First-principles data

According to DFT-LDA, MoGeO2 in R-3m, rhombohedral (uniaxial strain ∥ [11-20]: -3%, transverse dimensions constant) (remark: doubtful) has a DOS near E_F (about ±0.2 eV) of 0.326 states/eV per atom.